{"compound": "bcc W(100) with 16.2 O atoms per nm², deposited at random and annealed", "system": "mean of 2 samples, 161 Å² surface cell", "method": "PBEsol + Boltzmann transport", "remark": "the same calculation in r2SCAN missed its lab check; the bare face reconstructs in this cell", "non-specularity 1 − p of electron scattering (0 if specular)": 0.712, "surface-scattering contribution to the resistivity–thickness product per surface, thick-film limit [μΩ cm nm]": 12.31}
{"compound": "Si atom adsorbed on Mo(110) at a Si precoverage of 14.3 nm⁻²", "system": "periodic surface cell of 1.12 square nanometres", "method": "optB88-vdW//rev-vdW-DF2", "remark": "the same calculation in rev-vdW-DF2 missed its lab check on clean surfaces; the surface itself rearranges; the layer rearranges into a higher form than its reference, and a lower one may exist", "E_f (vs. SiH₄(g), H₂(g)) [eV]": -0.01, "change in adsorption energy relative to the clean surface (positive = weaker binding) [eV]": 1.04}
{"compound": "gas-phase dissociative electron attachment e⁻ + SiMe(OMe)3 → Si(OMe)3⁻ + CH3", "method": "ωB97M-V//ωB97X-D3(BJ)", "remark": "not checked against measurements", "thermochemical threshold Eth(0 K) [eV]": 2.70}
{"compound": "a-InGaZnO₄", "system": "O atom (bonded to 1 In, 1 Ga and 1 Zn; 3.62 Å from the defect) at an O vacancy (charge +2; the missing O was bonded to 2 In and 1 Ga; nearest metals In at 2.3 Å, In at 2.5 Å, Ga at 3.0 Å, In at 3.2 Å and Ga at 3.4 Å)", "method": "HSE06 on r2SCAN geometries", "remark": "such values missed their lab check; a learned potential made the glass", "¹⁷O C_Q [MHz]": -4.93}
{"compound": "α-MoTe₂", "system": "yttrium dopant on a molybdenum site (YMo)", "method": "r2SCAN+rVV10 with HSE06 band edges", "remark": "a charge may not be stable; less sure for a partly filled d or f shell; this method missed its lab check", "(2-/3-) triple acceptor level above the valence band [eV]": 1.07, "(2-/3-) triple acceptor level below the conduction band [eV]": 0.11}
{"compound": "trigonal Pt₂Al₃", "space_group": "No. 164", "system": "hop of a host Pt atom into an adjacent Pt vacancy, d = 4.23 Å, Δ(x, y, z) = (0.33, 0.67, 0.67) in fractional coordinates", "method": "RPBE", "remark": "not checked against measurements; the jump passes through an intermediate minimum", "activation barrier for the jump [eV]": 2.33}
{"compound": "Cu(111) (clean surface)", "system": "reaction HfCpCl3 → HfCl3* + C5H5* (HfCpCl3 = trichloro(cyclopentadienyl)hafnium), 0.88 nm² periodic slab model", "method": "optB88-vdW//r2SCAN+rVV10", "remark": "r2SCAN+rVV10 missed its lab check on barriers", "barrier height measured from the adsorbed state [eV]": 0.91, "TS energy relative to separated reactants [eV]": 0.18}
{"compound": "adsorbed atomic I on Al-terminated Al₃Ta(110)", "method": "rev-vdW-DF2", "remark": "this method missed its lab check", "adsorption energy E_ads (negative = bound) [eV]": -2.90, "E_f (vs. HI(g), H₂(g)) [eV]": -1.77}
{"compound": "removal of SH from gaseous LaCl₂(SH) to leave LaCl₂", "method": "PBE0-D3(BJ)//ωB97X-D3(BJ)", "remark": "not checked against measurements", "bond strength (BDE, 0 K) [eV]": 3.93}
{"compound": "tetragonal LaRh₂B₂C", "space_group": "No. 139", "system": "r²SCAN geometry", "method": "HSE06 + Boltzmann transport with a constant mean free path", "remark": "the same calculation in r2SCAN missed its lab check", "nH(295 K) from the magnitude of the mean Hall coefficient [×10²² cm⁻³]": 3.33, "295 K Hall mobility per nm of MFP [cm²/(V s)]": 1.25}
{"compound": "HfZrO4", "space_group": "Cmmm", "system": "C on Hf's site", "method": "r²SCAN", "unpaired-spin count for q = +4": 0.0, "unpaired-spin count for q = +1": 1, "unpaired-spin count for q = 0": 0.0, "unpaired-spin count for q = -2": 0.0}
{"compound": "cubic Co", "space_group": "No. 225", "system": "freestanding 2.2 nm thick membrane with (111) surface orientation, made, 11 monolayers, 300 K, transport along [101̄]", "method": "RPBE on rescaled PBEsol geometries", "remark": "not checked against measurements", "ballistic Landauer conductance per width [G₀/nm]": 35.4, "ballistic conductance per unit cross-sectional area [×10¹⁵ S/m²]": 1.22, "bulk-normalized ballistic conductance per area": 0.763, "bulk-normalized conductivity (CRTA, same τ as bulk)": 0.791, "relative contribution of the majority spin channel to the total ballistic conductance [%]": 42}